We ran r²SCAN+rVV10 with HSE06 band edges on P63/mmc NbSe2(0001) on F-43m AlSb(110) (remark: this method failed a lab check: a barrier's change between two metals on one substrate) and found that its Schottky barrier to the conduction band is 0.600 eV and its Schottky barrier to the valence band is 0.954 eV.
When Pm-3m LuPd(110) on I4/mmm Ca4Sb2O(001) is calculated with r²SCAN+rVV10 with HSE06 band edges (remark: this method failed a lab check: a barrier's change between two metals on one substrate), the Schottky barrier to the conduction band is 0.0155 eV and the Schottky barrier to the valence band is 1.35 eV.
We ran r²SCAN+rVV10 with HSE06 band edges on BaZrN2(001) (P4/nmm) covered by Cu(111) (Fm-3m), coincidence cell 2 (remark: this method failed a lab check: a barrier's change between two metals on one substrate) and found that its Schottky barrier to the conduction band is 1.65 eV and its Schottky barrier to the valence band is 0.335 eV.
We ran r²SCAN+rVV10 with HSE06 band edges on AlP(111)A (F-43m) covered by Au(111) (Fm-3m) (remark: this method failed a lab check: a barrier's change between two metals on one substrate) and found that its Schottky barrier to the conduction band is 1.09 eV and its Schottky barrier to the valence band is 1.18 eV.
We ran r²SCAN+rVV10 with HSE06 band edges on ErNiSb(110) (F-43m) covered by VIr3(110) (Pm-3m) (remark: this method failed a lab check: a barrier's change between two metals on one substrate; 4f levels left out) and found that its Schottky barrier to the conduction band is 0.217 eV and its Schottky barrier to the valence band is 0.181 eV.
We ran r²SCAN+rVV10 with HSE06 band edges on BaO(100) (Fm-3m) covered by Yb(100) (Fm-3m) (remark: this method failed a lab check: a barrier's change between two metals on one substrate) and found that its Schottky barrier to the conduction band is 0.0308 eV and its Schottky barrier to the valence band is 3.20 eV.
We ran r²SCAN+rVV10 with HSE06 band edges on SrSb2O6(11-20) (P-31m) covered by Zn(0001) (P63/mmc) (remark: this method failed a lab check: a barrier's change between two metals on one substrate) and found that its Schottky barrier to the conduction band is 0.845 eV and its Schottky barrier to the valence band is 4.01 eV.
When ScAl3C3(0001) (P63/mmc) covered by Ni3Sn4(20-1) (C2/m) is calculated with r²SCAN+rVV10 with HSE06 band edges (remark: this method failed a lab check: a barrier's change between two metals on one substrate), the Schottky barrier to the conduction band is 0.321 eV and the Schottky barrier to the valence band is 0.409 eV.
When MgTiO3 in contact with 4H-SiC is calculated with r²SCAN with hybrid band edges (remark: a learned potential made the glass; this method failed a lab check: barrier for electrons), the conduction band discontinuity (MgTiO3 relative to 4H-SiC) is -0.497 eV.
We ran r²SCAN+rVV10 with HSE06 band edges on CuInTe2(001) (I-42d) covered by CuTe(001) (Pmmn) (remark: this method failed a lab check: a barrier's change between two metals on one substrate) and found that its Schottky barrier to the conduction band is 0.0490 eV and its Schottky barrier to the valence band is 0.782 eV.
We ran r²SCAN+rVV10 with HSE06 band edges on I4/mmm TaNi2(001) on I-42d CuInS2(110) (remark: this method failed a lab check: a barrier's change between two metals on one substrate) and found that its Schottky barrier to the conduction band is -0.0967 eV and its Schottky barrier to the valence band is 1.29 eV.
When single-layer InSe supported on Mo(111) is calculated with r²SCAN+rVV10 with HSE06 band edges (remark: the sheet didn't stay whole; this method failed a lab check: a barrier's change between two contacts, against spectra), the Schottky barrier to the conduction band is 1.01 eV and the Schottky barrier to the valence band is 1.41 eV.
When Pd(001)/B-type pentoxide-type Ta2O5(100) is calculated with r²SCAN+rVV10 with HSE06 band edges, the Schottky barrier to the conduction band is 1.08 eV.
We ran r²SCAN+rVV10 with HSE06 band edges on Ni(001)/fluorite-type ThO2(111) and found that its Schottky barrier to the conduction band is 2.56 eV.
We ran r²SCAN+rVV10 with HSE06 band edges on AlInAs2(100) (P-4m2) [zincblende (110)] covered by LaB6(111) (Pm-3m) (remark: this method failed a lab check: a barrier's change between two metals on one substrate) and found that its Schottky barrier to the conduction band is 0.657 eV and its Schottky barrier to the valence band is 0.741 eV.
We ran r²SCAN with HSE06 band edges on Pt on CdS(000-1) (remark: this method failed a lab check: a barrier's change between two contacts on one III–V crystal; this method failed a lab check: a barrier's change between two nitrides or other such compounds on Si or Ge) and found that its Schottky barrier to the conduction band is 0.810 eV and its Schottky barrier to the valence band is 1.35 eV. As measured, Pt on CdS has a Schottky barrier for electrons of 1.1 eV (298 K, chemically prepared surface, photoresponse).
We ran r²SCAN with HSE06 band edges on a Nb/Ga2AsSb(110) Schottky contact (remark: this method failed a lab check: a barrier's change between two contacts on one III–V crystal; this method failed a lab check: a barrier's change between two nitrides or other such compounds on Si or Ge) and found that its Schottky barrier to the conduction band is 0.0920 eV and its Schottky barrier to the valence band is 0.320 eV.
When Ba3As2O8(0001) (R-3m) covered by Ag(111) (Fm-3m) is calculated with r²SCAN+rVV10 with HSE06 band edges (remark: this method failed a lab check: a barrier's change between two metals on one substrate), the Schottky barrier to the conduction band is 3.14 eV and the Schottky barrier to the valence band is 3.13 eV.
We ran r²SCAN with HSE06 band edges on a PtGe/AlP(110) Schottky contact (remark: this method failed a lab check: a barrier's change between two contacts on one III–V crystal; this method failed a lab check: a barrier's change between two nitrides or other such compounds on Si or Ge) and found that its Schottky barrier to the conduction band is 1.20 eV and its Schottky barrier to the valence band is 1.06 eV.
We ran r²SCAN+rVV10 with HSE06 band edges on Pm-3m Cu3Au(111) on P41212 TeO2(100) (remark: this method failed a lab check: a barrier's change between two metals on one substrate) and found that its Schottky barrier to the conduction band is 1.61 eV and its Schottky barrier to the valence band is 2.52 eV.
We ran r²SCAN+rVV10 with HSE06 band edges on RuTe2(100) (Pa-3) covered by Al(100) (Fm-3m) (remark: this method failed a lab check: a barrier's change between two metals on one substrate) and found that its Schottky barrier to the conduction band is -0.468 eV and its Schottky barrier to the valence band is 1.17 eV.
When As2O5(100) (P212121) covered by TmTl(100) (Pm-3m) is calculated with r²SCAN+rVV10 with HSE06 band edges (remark: this method failed a lab check: a barrier's change between two metals on one substrate; 4f levels left out), the Schottky barrier to the conduction band is 0.0200 eV and the Schottky barrier to the valence band is 3.77 eV.
When SiO2(10-11) (P3221) covered by PtCoO2(0001) (R-3m), coincidence cell 2 is calculated with r²SCAN+rVV10 with HSE06 band edges (remark: this method failed a lab check: a barrier's change between two metals on one substrate), the Schottky barrier to the conduction band is 3.64 eV and the Schottky barrier to the valence band is 4.23 eV.
We ran r²SCAN+rVV10 with HSE06 band edges on Fd-3m SrPd2(100) on Cm InGa3N4(010) [wurtzite (11-20)] (remark: this method failed a lab check: a barrier's change between two metals on one substrate) and found that its Schottky barrier to the conduction band is 0.720 eV and its Schottky barrier to the valence band is 1.47 eV.
We ran r²SCAN+rVV10 with HSE06 band edges on Cu2SiS3(010) (Cc) covered by C(0001) (P63/mmc) (remark: this method failed a lab check: a barrier's change between two metals on one substrate) and found that its Schottky barrier to the conduction band is 0.880 eV and its Schottky barrier to the valence band is 1.63 eV.
We ran r²SCAN+rVV10 with HSE06 band edges on single-layer α-In2Se3 (tetrahedral In down) supported on Ti(10-11) (remark: the sheet didn't stay whole; this method failed a lab check: a barrier's change between two contacts, against spectra) and found that its Schottky barrier to the conduction band is 0.481 eV and its Schottky barrier to the valence band is 1.06 eV.
We ran r²SCAN+rVV10 with HSE06 band edges on monolayer TiS3 on Co(0001) (remark: the sheet didn't stay whole; this method failed a lab check: a barrier's change between two contacts, against spectra) and found that its Schottky barrier to the conduction band is 0.143 eV and its Schottky barrier to the valence band is 0.972 eV.
We ran r²SCAN with HSE06 band edges on a Ta/CdZnTe2(110) Schottky contact (remark: this method failed a lab check: a barrier's change between two contacts on one III–V crystal; this method failed a lab check: a barrier's change between two nitrides or other such compounds on Si or Ge) and found that its Schottky barrier to the conduction band is 0.392 eV and its Schottky barrier to the valence band is 1.08 eV.
When VFeSb(110) (F-43m) covered by Hf2S(0001) (P63/mmc) is calculated with r²SCAN+rVV10 with HSE06 band edges (remark: this method failed a lab check: a barrier's change between two metals on one substrate), the Schottky barrier to the conduction band is 0.682 eV and the Schottky barrier to the valence band is 0.763 eV.
We ran r²SCAN+rVV10 with HSE06 band edges on P6/mmm YSi2(10-11) on Pca21 ZrO2(100) (remark: this method failed a lab check: a barrier's change between two metals on one substrate) and found that its Schottky barrier to the conduction band is 1.16 eV and its Schottky barrier to the valence band is 4.34 eV.
When Pb(111)/rutile-type MgF2(101) is calculated with r²SCAN+rVV10 with HSE06 band edges, the Schottky barrier to the conduction band is 2.56 eV.
When CdZnTe2(100) (P-4m2) [zincblende (110)] covered by Al(100) (Fm-3m), coincidence cell 3 is calculated with r²SCAN+rVV10 with HSE06 band edges (remark: this method failed a lab check: a barrier's change between two metals on one substrate), the Schottky barrier to the conduction band is 0.698 eV and the Schottky barrier to the valence band is 0.831 eV.